{"compound": "Ti2ZrHfO8", "space_group": "C222", "system": "+3% [010] uniaxial strain, lateral dimensions fixed", "method": "r²SCAN", "mean distance to the nearest neighbour [Å]": 2.003, "shortest distance from Hf to its first shell of neighbours [Å]": 2.027, "longest distance from Hf to its first shell of neighbours [Å]": 2.176}
{"compound": "MoWSe2Te2", "space_group": "Pm", "method": "PBE+D3(BJ)", "density of states within about 0.4 eV of the Fermi level [states/eV per atom]": 0.308}
{"compound": "L12 AlFe3", "space_group": "Pm-3m", "method": "GGA-PBEsol", "lowest optical phonon at the zone centre (negative if imaginary) [cm⁻¹]": 230.3}
{"compound": "H2O", "space_group": "P4_2nm", "system": "+3.6% uniaxial deformation along [001]", "method": "LDA", "energy relative to the unstrained cell [meV/atom]": 0.733, "uniaxial stress, positive in tension [GPa]": 1.301}
{"compound": "Bi2O2Se", "space_group": "I4/mmm", "system": "-4.5% uniaxial deformation along [001]", "method": "GGA-PBEsol", "lowest optical phonon at the zone centre (negative if imaginary) [cm⁻¹]": 58.52}
{"compound": "Ga3PAs2", "space_group": "P3m1", "system": "-1.5% biaxial strain parallel to (0001)", "method": "GFN1-xTB (tight binding)", "remark": "without LO-TO splitting", "highest zone-center phonon frequency [cm-1]": 315}
{"compound": "MoWO6", "space_group": "P4cc", "system": "-1.5% biaxial strain parallel to (001)", "method": "LDA", "remark": "doubtful", "hole mass (harmonic mean over directions) [m_e]": 1.081}
{"compound": "MnMgO3 ilmenite", "method": "HSE", "remark": "not the ground state", "theoretical band gap [eV]": 3.79}
{"compound": "AlSe", "space_group": "C2/m", "method": "r2SCAN+D3(BJ)", "density [g/cm³]": 3.358, "mean distance to the nearest neighbour [Å]": 2.449, "lattice constant a [Å]": 10.13, "lattice constant b [Å]": 3.752, "lattice constant c [Å]": 5.730, "β of the conventional cell [°]": 105.8}
{"compound": "TiAlHf2C4", "space_group": "Pmmm", "system": "+1% [100] uniaxial strain, lateral dimensions fixed", "method": "LDA", "mean distance to the nearest neighbour [Å]": 2.199, "shortest distance from Hf to its first shell of neighbours [Å]": 2.200, "longest distance from Hf to its first shell of neighbours [Å]": 2.255}
{"compound": "NbSiC2", "space_group": "R3m", "system": "Pm order with 50% unlike pairs", "method": "GGA-PBE", "volume [Å³/atom]": 12.4}
{"compound": "LaTaP2Br2", "space_group": "R-3m", "method": "r²SCAN", "remark": "doubtful: it includes the strain energy of another functional's geometry", "formation energy [eV/atom]": -0.68}
{"compound": "K2Hg3Sn2S8", "space_group": "C2", "method": "PBE0@PBE", "theoretical band gap [eV]": 2.89, "experiment": "band gap = 2.5 eV (β, monoclinic)"}
{"compound": "In2SbBi", "space_group": "P4mm", "method": "PBE+D3(BJ)", "volume [Å³/atom]": 28.6}
{"compound": "CoCrSr2O6", "space_group": "P4/mmm", "method": "WC", "net magnetic moment [μB/atom]": 0.32}
{"compound": "Fe7CuC2", "space_group": "P4/mmm", "system": "-1.5% biaxial strain parallel to (001)", "method": "LDA", "spin polarisation near the Fermi level [%]": -27.02, "largest spin moment on one atom [μB]": 2.925, "mean in-plane stress, positive in tension [GPa]": -9.248}
{"compound": "Ge2Si5C", "space_group": "Pm", "method": "PET-MAD-S 1.6 (machine-learned potential)", "volume [Å³/atom]": 18.0}
{"compound": "NbFeSe4", "space_group": "P-6m2", "method": "r²SCAN", "theoretical band gap [eV]": 0.00}
{"compound": "LiSbS2", "space_group": "Pmmm", "system": "at 4 GPa", "method": "GGA-PBEsol", "lattice constant a [Å]": 3.350, "lattice constant b [Å]": 3.508, "lattice constant c [Å]": 6.904, "density [g/cm³]": 3.947, "mean distance to the nearest neighbour [Å]": 2.380, "shortest distance from Li to another atom [Å]": 2.327}
{"compound": "IrO2", "space_group": "Pa-3", "method": "GGA-PBEsol", "formation energy [eV/atom]": -0.81, "experiment": "IrO2 (P42/mnm): formation enthalpy = -249.4 kJ/mol"}
{"compound": "AlB2-type ZrB2", "system": "-1.2% biaxial strain parallel to (0001)", "method": "PET-MAD-S 1.6 (machine-learned potential)", "remark": "without LO-TO splitting", "highest zone-center phonon frequency [cm-1]": 711}
{"compound": "In4TeSe2S", "space_group": "R3m", "method": "MACE-MPA-0+D3(BJ) (machine-learned potential)", "remark": "without LO-TO splitting", "highest zone-center phonon frequency [cm-1]": 251}
{"compound": "Ga3YSc2N6", "space_group": "Cm", "method": "GGA-PBE", "mean electron effective mass [m_e]": 0.18}
{"compound": "HfZrBa2O6", "space_group": "P4/mmm", "system": "P4/mmm starting geometry", "method": "HSE06@PBE", "theoretical band gap [eV]": 5.09}